Calculated properties

Ti2GeC MAX phase (P63/mmc), r2SCAN structure by GGA-PBEsol -> Fermi velocity averaged over the Fermi surface 5.32 ×10⁵ m/s
SrPd5 (P6/mmm), r2SCAN structure by GGA-PBEsol -> Fermi velocity averaged over the Fermi surface 4.33 ×10⁵ m/s
lanthanum ruthenium germanide (LaRu$_2$Ge$_2$) (#139), r2SCAN structure by r²SCAN + SOC -> Fermi velocity averaged over the Fermi surface 5.67 ×10⁵ m/s
D022 Al$_3$Ti, r2SCAN structure by LAK -> Fermi velocity averaged over the Fermi surface 5.91 ×10⁵ m/s
Ca-Ga compound Ca$_3$Ga$_5$ (#63), r2SCAN structure, axes a < b < c by r²SCAN + SOC -> Fermi velocity averaged over the Fermi surface 5.60 ×10⁵ m/s
potassium copper telluride (K$_2$Cu$_5$Te$_5$) (#63), r2SCAN structure, axes a < b < c by GGA-PBEsol (remark: without dispersion, so weakly bound layers or chains may lie too far apart) -> Fermi velocity averaged over the Fermi surface 5.21 ×10⁵ m/s
CrB-type YSi, r2SCAN structure, axes c < a < b by r²SCAN -> Fermi velocity averaged over the Fermi surface 5.20 ×10⁵ m/s
AuCu3-type LaSn$_3$, r2SCAN structure by HSE -> Fermi velocity averaged over the Fermi surface 11.1 ×10⁵ m/s
niobium ruthenium boride (Nb$_3$Ru$_5$B$_2$) (#127), r2SCAN structure by LAK -> Fermi velocity averaged over the Fermi surface 4.94 ×10⁵ m/s
La-Rh-Cd compound La$_2$Rh$_2$Cd (#127), r2SCAN structure by r²SCAN + SOC -> Fermi velocity averaged over the Fermi surface 3.34 ×10⁵ m/s
nickel silicide (NiSi) (#59), r2SCAN structure, axes a < b < c by LAK -> Fermi velocity averaged over the Fermi surface 7.09 ×10⁵ m/s
KCu4S3 (P4/mmm), r2SCAN structure by LAK -> Fermi velocity averaged over the Fermi surface 2.77 ×10⁵ m/s
full-Heusler YPd$_2$Pb, r2SCAN structure by r²SCAN + SOC (remark: the lattice has imaginary phonons at 295 K in one or more functionals) -> Fermi velocity averaged over the Fermi surface 6.31 ×10⁵ m/s
iron aluminum silicide (Fe$_3$Al$_2$Si$_4$) (#63), r2SCAN structure, axes a < c < b by HSE -> Fermi velocity averaged over the Fermi surface 7.35 ×10⁵ m/s
strontium iridium germanide (SrIrGe$_3$) (#107), r2SCAN structure by HSE -> Fermi velocity averaged over the Fermi surface 7.62 ×10⁵ m/s
Sc-Be compound ScBe$_5$ (#191), r2SCAN structure by r²SCAN -> Fermi velocity averaged over the Fermi surface 7.03 ×10⁵ m/s
Y-Au compound YAu$_2$ (#139), r2SCAN structure by r²SCAN + SOC -> Fermi velocity averaged over the Fermi surface 7.57 ×10⁵ m/s
MnP-type ZrTe, r2SCAN structure, axes b < c < a by r²SCAN + SOC -> Fermi velocity averaged over the Fermi surface 3.32 ×10⁵ m/s
SrHg3 (P63/mmc), r2SCAN structure by r²SCAN + SOC -> Fermi velocity averaged over the Fermi surface 6.60 ×10⁵ m/s
K-Au-Sn compound KAu$_4$Sn$_2$ (#120), r2SCAN structure by HSE -> Fermi velocity averaged over the Fermi surface 9.42 ×10⁵ m/s
Ca-Pd-In compound CaPdIn (#62), r2SCAN structure, axes b < a < c by GGA-PBEsol -> Fermi velocity averaged over the Fermi surface 6.22 ×10⁵ m/s
hafnium cobalt silicide (HfCo$_2$Si$_2$) (#139), r2SCAN structure by r²SCAN -> Fermi velocity averaged over the Fermi surface 5.32 ×10⁵ m/s
TaReSi (Ima2), r2SCAN structure, axes c < a < b by GGA-PBEsol -> Fermi velocity averaged over the Fermi surface 2.60 ×10⁵ m/s
fcc PdH, r2SCAN structure by r²SCAN + SOC (remark: the lattice has imaginary phonons at 295 K in one or more functionals) -> Fermi velocity averaged over the Fermi surface 8.23 ×10⁵ m/s